TaIrSi [F-43m] by PET-OMAD-S (machine-learned potential) → polycrystalline P-wave velocity 4.516 km/s, v$_{t}$ (polycrystal) 2.102 km/s, Debye temperature derived from elastic moduli 273.4 K
monoclinic CuAgB$_{2}$O$_{4}$ [C2, #5] by rVV10 → polycrystalline P-wave velocity 4.728 km/s, v$_{t}$ (polycrystal) 2.298 km/s, Debye temperature derived from elastic moduli 337.2 K
cubic Ti-Nb compound TiNb$_{3}$ [Fm-3m, #225] by MACE-MPA-0 (machine-learned potential) → polycrystalline P-wave velocity 4.347 km/s, v$_{t}$ (polycrystal) 0.937 km/s, Debye temperature derived from elastic moduli 121.6 K [observed: Ti0.25Nb0.75 (alloy, Im-3m): Debye temperature 265 K (calorimetric, low-temperature specific heat)]
Zr3Zn [Pmmm] by DFT (PBEsol) → polycrystalline P-wave velocity 4.694 km/s, v$_{t}$ (polycrystal) 2.425 km/s, Debye temperature derived from elastic moduli 298.7 K
Ta2GaC [R-3m] by DFT (PBEsol) → polycrystalline P-wave velocity 4.777 km/s, v$_{t}$ (polycrystal) 2.397 km/s, Debye temperature derived from elastic moduli 330.8 K
Be4ZnCdSe6 [P1] by DFT (PBEsol) → polycrystalline P-wave velocity 4.970 km/s, v$_{t}$ (polycrystal) 2.789 km/s, Debye temperature derived from elastic moduli 344.6 K
rhombohedral PdPt$_{2}$Te$_{3}$Se$_{3}$ [R3, #146] by DFT (PBEsol) → polycrystalline P-wave velocity 3.525 km/s, v$_{t}$ (polycrystal) 1.929 km/s, Debye temperature derived from elastic moduli 229.4 K
orthorhombic W-Ru-Ag compound W$_{2}$RuAg [Cmmm, #65] by DFT (PBEsol) → polycrystalline P-wave velocity 5.277 km/s, v$_{t}$ (polycrystal) 2.756 km/s, Debye temperature derived from elastic moduli 371.7 K
cubic Nb-Ag-Cu compound NbAgCu$_{4}$ [F-43m, #216] by PET-OMAD-S (machine-learned potential) → polycrystalline P-wave velocity 5.059 km/s, v$_{t}$ (polycrystal) 2.632 km/s, Debye temperature derived from elastic moduli 372.1 K
orthorhombic Sr-Zn-Al compound Sr$_{2}$Zn$_{2}$Al [Immm, #71] by DFT (PBEsol) → polycrystalline P-wave velocity 3.915 km/s, v$_{t}$ (polycrystal) 2.278 km/s, Debye temperature derived from elastic moduli 255.8 K
Co4HfNbSi4 [Cmmm] by HSE06 hybrid DFT → polycrystalline P-wave velocity 7.012 km/s, v$_{t}$ (polycrystal) 4.058 km/s, Debye temperature derived from elastic moduli 575.2 K
monoclinic Si$_{2}$GeGa [Cm, #8] by DFT (PBEsol) → polycrystalline P-wave velocity 4.741 km/s, v$_{t}$ (polycrystal) 2.805 km/s, Debye temperature derived from elastic moduli 348.2 K